Calculated properties

crystal  space group  functional  hydrogenic donor ionization energy ED [meV]  orbit radius of a donor electron in the hydrogenic model [Å]  static dielectric constant for point-charge screening
Be2GeSiN4  I-4  r²SCAN  80.9  10.1  8.8